Simulation summary

Formula  Space group  System  Functional  Remark  Calculated VBM–CBM gap [eV]  measured
B2 Mo<sub>0.5</sub>W<sub>0.5</sub>  -  -  PBEsol+SOC  -  0.00  -
tetragonal Fe<sub>6</sub>InGe  P4/mmm  -  r2SCAN  -  0.00  -
CsScS2  P63/mmc  -  DD-PBE0  -  2.96  -
trigonal ordered SnMgSe<sub>0.5</sub>Te<sub>1.5</sub>  P3m1  -  HSE06  -  0.51  -
trigonal ordered SnW<sub>0.5</sub>Mo<sub>0.5</sub>S<sub>4</sub>  P3m1  -1.5% uniaxial strain along [1-100]  r2SCAN0  doubtful: the step to a band edge, which was taken from another method's bands, may not hold here  0.96  -
orthorhombic Pd<sub>2</sub>Rh<sub>2</sub>Cu  Cmcm  -  HSE06  -  0.00  -
orthorhombic CoAl<sub>2</sub>SeO<sub>8</sub>  Cmmm  -  HSEsol  -  1.71  -
cubic HfV  Pm-3m  spins up-up-down-down  PBEsol+SOC  -  0.00  -
tetragonal Li<sub>4</sub>SnS<sub>4</sub>  I-42m  -  LDA  -  2.64  Li4SnS4 (orthorhombic, Pnma): band gap 3.54 eV
rhombohedral Ba<sub>2</sub>SnI<sub>6</sub>  R-3m  -  rev-vdW-DF2  -  1.57  -
CaC<sub>2</sub>-II  C2/c  -  HSE06  -  3.27  -
trigonal Sc<sub>2</sub>Ti<sub>3</sub>N<sub>4</sub>  P-3m1  +2% biaxial strain in the (0001) plane  LDA  -  0.00  -